Simulation summary

HSE06 hybrid DFT run on PdCs₂I₂Br₄ (#44) finished: calculated E_g = 0.69 eV